Calculated properties

According to PBEsol, a neutral C-on-B antisite in MgBC (P-6m2) (36-atom cell) has a mean radial displacement of the defect's first coordination shell (positive outward) of -0.070 Å and a largest host-atom relaxation distance of 0.086 Å.
According to PBEsol, a neutral Ge vacancy (VGe) (next to 4 Ge) in ordered Si0.5Ge0.375Sn0.125 (P3m1, trigonal) (32-atom simulation cell) has a mean radial displacement of the defect's first coordination shell (positive outward) of -0.214 Å and a largest host-atom relaxation distance of 0.323 Å.
According to PBEsol, a neutral Si vacancy (site 3 of 5) in Ge3Si5 (P3m1) (32-atom cell) has a mean radial displacement of the defect's first coordination shell (positive outward) of -0.124 Å and a largest host-atom relaxation distance of 0.290 Å.
At the r²SCAN level, a neutral Nb vacancy (Vac_Nb) (site 2 of 2) in VNb2TaO8 (Cmm2, orthorhombic) (24-atom simulation cell) shows a mean radial displacement of the defect's first coordination shell (positive outward) of 0.210 Å and a largest host-atom relaxation distance of 0.400 Å.
At the r²SCAN level, a neutral Ni-on-Se antisite in hexagonal NiSe (P63/mmc) (32-atom cell) shows a mean radial displacement of the defect's first coordination shell (positive outward) of 0.005 Å and a largest host-atom relaxation distance of 0.110 Å.
According to PBE, a neutral La vacancy (6-fold site) in La4Ti3O12 (R-3) (38-atom cell) has a mean radial displacement of the defect's first coordination shell (positive outward) of 0.227 Å and a largest host-atom relaxation distance of 0.392 Å.
According to PBE, a neutral Te vacancy (site 2 of 2) in Zn2SeTe (P3m1) (32-atom cell) has a mean radial displacement of the defect's first coordination shell (positive outward) of -0.088 Å and a largest host-atom relaxation distance of 1.202 Å.
According to rev-vdW-DF2, a neutral Mo vacancy (VMo) (next to 6 Te) in ordered MoSe0.5Te1.5 (P3m1, trigonal) (24-atom simulation cell) has a mean radial displacement of the defect's first coordination shell (positive outward) of -0.086 Å and a largest host-atom relaxation distance of 0.096 Å.
At the rev-vdW-DF2 level, a neutral Se vacancy (VSe) in MoSeTe (P-6m2, hexagonal) (24-atom simulation cell) shows a mean radial displacement of the defect's first coordination shell (positive outward) of -0.023 Å and a largest host-atom relaxation distance of 0.039 Å.
According to PBE, a neutral Pt-on-Cu antisite in L11 PtCu (R-3m) (32-atom cell) has a mean radial displacement of the defect's first coordination shell (positive outward) of 0.025 Å and a largest host-atom relaxation distance of 0.053 Å.
At the PBEsol level, a neutral S vacancy (VS) (site 1 of 3) in ordered ZnS0.6Se0.4 (Cm, monoclinic) (30-atom simulation cell) shows a mean radial displacement of the defect's first coordination shell (positive outward) of -0.115 Å and a largest host-atom relaxation distance of 0.697 Å.
According to PBE, neutral vanadium on the Mo site in VMoN2 (P-3m1, trigonal) (36-atom simulation cell) has a mean radial displacement of the defect's first coordination shell (positive outward) of -0.036 Å and a largest host-atom relaxation distance of 0.037 Å.
According to PBEsol, neutral P on the N site (PN) (site 4 of 4) in B3N2P (Cm, monoclinic) (36-atom simulation cell) has a mean radial displacement of the defect's first coordination shell (positive outward) of 0.226 Å and a largest host-atom relaxation distance of 0.284 Å.
According to PBEsol, a neutral Si vacancy (VSi) in stishovite (silicon(IV) oxide) (24-atom simulation cell) has a mean radial displacement of the defect's first coordination shell (positive outward) of 0.107 Å and a largest host-atom relaxation distance of 0.136 Å.
According to r²SCAN, neutral Al on the In site (AlIn) (site 2 of 5) in In5AlN6 (P3m1, trigonal) (36-atom simulation cell) has a mean radial displacement of the defect's first coordination shell (positive outward) of -0.218 Å and a largest host-atom relaxation distance of 0.237 Å.
According to PBE, a neutral N vacancy (VN) (next to 2 Ge and 1 Si) in ordered Ge1.5Si1.5N4 (R3, rhombohedral) (28-atom simulation cell) has a mean radial displacement of the defect's first coordination shell (positive outward) of -0.098 Å and a largest host-atom relaxation distance of 0.283 Å.
At the PBEsol level, a neutral Se vacancy (site 4 of 6) in PbSnSe2 (P1) (24-atom cell) shows a mean radial displacement of the defect's first coordination shell (positive outward) of -0.097 Å and a largest host-atom relaxation distance of 0.240 Å.
At the PBE level, a neutral C vacancy (next to 4 Ti and 2 Zr) in ZrTiC2 (P4/mmm) (32-atom cell) shows a mean radial displacement of the defect's first coordination shell (positive outward) of 0.107 Å and a largest host-atom relaxation distance of 0.152 Å.
According to r²SCAN, neutral Ag on the Ta site (AgTa) (next to 6 Cu and 6 Ta) in Ta2AgCu3 (P3m1, trigonal) (24-atom simulation cell) has a mean radial displacement of the defect's first coordination shell (positive outward) of -0.002 Å and a largest host-atom relaxation distance of 0.078 Å.
According to PBEsol, neutral Ni on the Mo site (NiMo) in MoNiP2 (P-3m1, trigonal) ((0001) biaxial strain ε = +0.8% (indexed on the ordered crystal's axes), 36 atoms per cell) has a mean radial displacement of the defect's first coordination shell (positive outward) of -0.092 Å and a largest host-atom relaxation distance of 0.126 Å.
According to PBEsol, a neutral O vacancy (next to 2 Nb) in Ba2TiNbO6 (P4/mmm) (30-atom cell) has a mean radial displacement of the defect's first coordination shell (positive outward) of 0.039 Å and a largest host-atom relaxation distance of 0.047 Å.
According to PBE+D3(BJ), a neutral In vacancy (site 1 of 4) in In4TeSeS2 (P3m1) (32-atom cell) has a mean radial displacement of the defect's first coordination shell (positive outward) of -0.734 Å and a largest host-atom relaxation distance of 2.609 Å.
At the PBE level, a neutral Rh vacancy in HfRh3 (Pm-3m) (32-atom cell) shows a mean radial displacement of the defect's first coordination shell (positive outward) of -0.013 Å and a largest host-atom relaxation distance of 0.045 Å.
According to LDA, neutral Si on the Nb site (SiNb) in NbTi3Si4 (Pmmm, orthorhombic) (32-atom simulation cell) has a mean radial displacement of the defect's first coordination shell (positive outward) of -0.023 Å and a largest host-atom relaxation distance of 0.200 Å.
At the PBE level, a neutral Sc vacancy (site 1 of 3) in Sc5InN6 (P2/m) (24-atom cell) shows a mean radial displacement of the defect's first coordination shell (positive outward) of 0.138 Å and a largest host-atom relaxation distance of 0.140 Å.
According to PBEsol, a neutral Se vacancy in La2O2Se (P-3m1) (30-atom cell) has a mean radial displacement of the defect's first coordination shell (positive outward) of -0.014 Å and a largest host-atom relaxation distance of 0.022 Å.
At the PBE level, a neutral O vacancy (VO) (site 3 of 3) in ordered Zr0.25Ti0.75O2 (C222, orthorhombic) (36-atom simulation cell) shows a mean radial displacement of the defect's first coordination shell (positive outward) of 0.159 Å and a largest host-atom relaxation distance of 0.195 Å.
At the PBE+D3(BJ) level, a neutral Cl vacancy in demicheleite-(Cl) (BiSCl) (Pnma) (24-atom cell) shows a mean radial displacement of the defect's first coordination shell (positive outward) of -0.064 Å and a largest host-atom relaxation distance of 0.096 Å.
At the PBEsol level, neutral Ge on the Si site (GeSi) (site 1 of 2) in ordered Sn0.125Ge0.625Si0.25 (P3m1, trigonal) (32-atom simulation cell) shows a mean radial displacement of the defect's first coordination shell (positive outward) of 0.036 Å and a largest host-atom relaxation distance of 0.037 Å.
According to PBE, a neutral In vacancy (next to 1 C and 3 O) in In2CO (R3m) (28-atom cell) has a mean radial displacement of the defect's first coordination shell (positive outward) of 0.651 Å and a largest host-atom relaxation distance of 1.113 Å.
According to PBE, a neutral K vacancy (VK) in ordered KTa0.5Nb0.5O3 (P4/mmm, tetragonal) (40-atom simulation cell) has a mean radial displacement of the defect's first coordination shell (positive outward) of 0.019 Å and a largest host-atom relaxation distance of 0.142 Å.
According to PBEsol, a neutral Sn vacancy (VSn) (site 2 of 3) in ordered Sn0.375Ge0.625 (P3m1, trigonal) (32-atom simulation cell) has a mean radial displacement of the defect's first coordination shell (positive outward) of -0.510 Å and a largest host-atom relaxation distance of 0.516 Å.